DFT results

| Compound | System | Theory | Remark | Result |
|---|---|---|---|---|
| gaseous W(CO)4(PH3)⁻ | doublet, anion of: tetracarbonyl(phosphine)tungsten | ωB97X-D3(BJ) | - | zero point energy (ZPE) 1.629 eV |
| a Si dangling bond (backed by three O) near the interface of SiO2 on Si0.75Ge0.25(001) strained to Si | 3.6 Å into the amorphous SiO2 from interface 2, total charge 0, reaction: Si• + HCl → Si-Cl + H | HSE06 | one path at one site in one model; the released atom ends up bonded, not free; an end point may not be fully relaxed; not checked against measurements | relative energy of the initial state (zero: separated neutral dangling bond and HCl gas molecule) -0.06 eV; ETS relative to neutral DB + HCl(g) 0.36 eV; relative energy of the final state (zero: separated neutral dangling bond and HCl gas molecule) -1.35 eV; reaction energy ΔEr with non-interacting reactants and non-interacting products -0.37 eV |